## C12H10Br4Hg2N4 in P-1, triclinic, electrons as charge carriers
HSE06 + spin-orbit coupling results
Seebeck coefficient at 600 K and a carrier concentration of 1e+18 cm⁻³: -721 μV/K
Seebeck coefficient at 600 K and a carrier concentration of 1e+19 cm⁻³: -522 μV/K
Seebeck coefficient at 600 K and a carrier concentration of 1e+20 cm⁻³: -323 μV/K
Seebeck coefficient at 600 K and a carrier concentration of 1e+21 cm⁻³: -116 μV/K

## Ca2BiSbO6 in R3, at 600 K
DFT (r2SCAN) results
a-axis lattice thermal conductivity: 2.1 W/(m K)
lattice thermal conductivity along the b axis: 2.1 W/(m K)
c-axis lattice thermal conductivity: 1.8 W/(m K)

## InPt9Hf2 in P4/mmm, tetragonal, In 3d core-level photoemission, reference: indium, in space group 139
DFT (r2SCAN) results
BE relative to EF: 443.91 eV
XPS chemical shift: 0.01 eV
initial-state CLS: -0.33 eV
relaxation contribution to the binding energy shift: 0.34 eV

## FrAuSiS3 in C2/m, at 600 K
r2SCAN+rVV10 results
upper cut-off frequency enclosing 50% of the integrated spectral thermal conductivity κ(ω) for 100 nm grains: 27 cm^-1
upper cut-off frequency enclosing 90% of the integrated spectral thermal conductivity κ(ω) for 100 nm grains: 349 cm^-1

## ZnCaOSe in P6_3mc, hexagonal
DFT (r2SCAN) results
maximum longitudinal piezoelectric coefficient e33*: 0.60 C/m²
maximum longitudinal piezoelectric coefficient d33*: 7.8 pC/N
maximum piezoelectric strain constant in shear: 16.9 pC/N
magnitude of the hydrostatic piezoelectric coefficient dh: 2.9 pC/N
maximum g33 over all directions: 71.2 mV m/N
largest electromechanical coupling k_t²: 3.1 %

## ordered Ga0.5Al0.5Te in P-6m2, hexagonal
r2SCAN and r2SCAN+rVV10 results
remark: signs depend on the cell's orientation
r22: 2.14 pm/V

## indium nitride in F-43m, cubic, at 300 K
DFT (r2SCAN) results
median mean free path of heat carriers: 240 nm
thermal-conductivity-weighted median phonon group velocity: 3.1 km s⁻¹
median lifetime of heat-carrying phonons: 61 ps

## Co(VO)2(PO4)2 in P21/c
r2SCAN+U results
√⟨u_a²⟩ of Co at 298 K: 0.073 angstrom
rms displacement of Co along the b axis at 298 K: 0.069 angstrom
u_rms,∥c(Co, 298 K): 0.082 angstrom
√⟨u_a²⟩ of V at 298 K: 0.062 angstrom
rms displacement of V along the b axis at 298 K: 0.063 angstrom
u_rms,∥c(V, 298 K): 0.067 angstrom

## CaIn2O4 in Cmcm
DFT (r2SCAN) results
static εr: 18.0

## LaKSiSe4 in P2_1, monoclinic, at 600 K
r2SCAN+rVV10 results
lattice thermal conductivity: 0.40 W/(m K)
isotopically pure κph: 0.41 W/(m K)
κ_lat (grain size 100 nm): 0.38 W/(m K)
lattice thermal diffusivity: 0.29 mm²/s
volumetric heat capacity at constant volume: 1.41 MJ/(m³ K)
heat-capacity-weighted anharmonic linewidth-to-frequency ratio in percent: 7.8

## In2AuCuS4 in Fmm2, orthorhombic
DFT (r2SCAN) results
single-crystal elastic constant C44: 27.2 GPa
single-crystal elastic constant C55: 20.7 GPa
single-crystal elastic constant C66: 7.2 GPa

## rutile-type nickel fluoride, at 600 K
r2SCAN+U results
upper cut-off frequency enclosing 50% of the integrated spectral thermal conductivity κ(ω) for 100 nm grains: 124 cm^-1
upper cut-off frequency enclosing 90% of the integrated spectral thermal conductivity κ(ω) for 100 nm grains: 241 cm^-1